Computed values

Ni2CrSnO6 (space group R3)
functional: r2SCAN+U
mean Bader atomic volume of nickel: 8.3 Å^3
mean Bader atomic volume of chromium: 7.6 Å^3
mean Bader atomic volume of tin: 9.9 Å^3
mean Bader atomic volume of oxygen: 11.4 Å^3